Pd2 Ru1 Si5 Ti1 [P3m1] was studied in PET-OMat-S (machine-learned potential), where its volume equals 16.1 Å³/atom.